* rock-salt VC in Fm-3m: PBE elastic constant C44 188.6 GPa, Poisson's ratio (Hill average) 0.219, longitudinal speed of sound in a polycrystal 10.05 km/s, transverse speed of sound in a polycrystal 6.030 km/s, elastic Debye temperature 956.1 K; vs observed: Poisson's ratio = 0.22 (cubic)
* C1 Fe1 Re2 Sn1 in P4/mmm: MACE-MPA-0 (machine-learned potential) (remark: not the ground state) elastic constant C44 75.16 GPa
* Cd1 Hg1 S1 Se1 in R3m: Stillinger-Weber (force field) elastic constant C44 25.76 GPa
* Al2 N1 P1 in R3m: MACE-MPA-0+D3(BJ) (machine-learned potential) elastic constant C44 28.94 GPa
* Ba2 Hf3 O9 Sr1 in P4/mmm: MACE-MPA-0 (machine-learned potential) elastic constant C44 87.39 GPa, Poisson's ratio (Hill average) 0.248, longitudinal speed of sound in a polycrystal 6.073 km/s, transverse speed of sound in a polycrystal 3.513 km/s, elastic Debye temperature 474.6 K
* fcc Ag: optB88-vdW elastic constant C44 49.35 GPa; vs observed: C44 = 46 GPa (fcc, single crystal)
* Ag1 Cu2 La2 in P4/mbm: MACE-MPA-0 (machine-learned potential) elastic constant C44 24.74 GPa, Poisson's ratio (Hill average) 0.344, longitudinal speed of sound in a polycrystal 3.328 km/s, transverse speed of sound in a polycrystal 1.625 km/s, elastic Debye temperature 189.0 K
* Pb2 S1 Se1 in P3m1: PBEsol elastic constant C44 11.89 GPa
* Fe1 Mn1 Ni2 in P4/mmm: MACE-MPA-0 (machine-learned potential) (remark: not the ground state) elastic constant C44 134.5 GPa, Poisson's ratio (Hill average) 0.252, longitudinal speed of sound in a polycrystal 6.019 km/s, transverse speed of sound in a polycrystal 3.468 km/s, elastic Debye temperature 506.9 K
* N5 Sc4 Y1 in R-3m: PET-OMAD-S (machine-learned potential) elastic constant C44 155.8 GPa, Poisson's ratio (Hill average) 0.185, longitudinal speed of sound in a polycrystal 9.136 km/s, transverse speed of sound in a polycrystal 5.681 km/s, elastic Debye temperature 820.0 K
* WIrO6 in P4/mmm: PET-MAD-S 1.6 (machine-learned potential) elastic constant C44 65.87 GPa
* Pd in Fm-3m: PBE+SOC elastic constant C44 70.45 GPa, Poisson's ratio (Hill average) 0.380, longitudinal speed of sound in a polycrystal 4.383 km/s, transverse speed of sound in a polycrystal 1.928 km/s, elastic Debye temperature 261.4 K; vs observed: C44 = 71.7 GPa (fcc, 298 K), Poisson's ratio = 0.39 (296 K, annealed), longitudinal speed of sound = 4540 m/s (fcc, 293 K), transverse speed of sound = 1.958 km/s (298 K, quasi-isotropic), Debye temperature = 270 K (resistivity, high-temperature value, from about a third of theta to theta)
* Co3 Fe3 O8 in R-3m: SevenNet-0 (machine-learned potential) elastic constant C44 32.96 GPa
* Ga1 In1 Se2 in P-3m1: PET-OMAD-S+D3(BJ) (machine-learned potential) elastic constant C44 11.75 GPa, Poisson's ratio (Hill average) 0.282
* As1 Br1 Mo1 in R3m: PET-MAD-S 1.6+D3(BJ) (machine-learned potential) elastic constant C44 9.30 GPa, Poisson's ratio (Hill average) 0.304
* Ni2 Ru1 Si3 Zr3 in P3m1: SevenNet-0 (machine-learned potential) elastic constant C44 39.64 GPa, Poisson's ratio (Hill average) 0.417, longitudinal speed of sound in a polycrystal 5.252 km/s, transverse speed of sound in a polycrystal 1.985 km/s, elastic Debye temperature 259.0 K